Calculated properties

compound & functional & remark & shortest bond from adsorbate Al to surface Mo [Å] & shortest bond from adsorbate Br to surface Mo [Å] & Al-Br bond length within the adsorbate [Å] \\
\hline
AlBr_ads on molybdenum (321) & rev-vdW-DF2 & some starts fell apart, so it may be short-lived & 2.58 & 2.73 & 2.60 \\